Computed values

r²SCAN+rVV10 gives a TiN(110) contact to single-layer WSe2 an unrelaxed separation energy per unit area of 1.06 J m⁻², a vertical distance between the monolayer and the surface of 2.54 Å, a WF of the contact of 3.08 eV and a vacuum-level shift ΔE_vac upon sheet adsorption of 0.841 eV.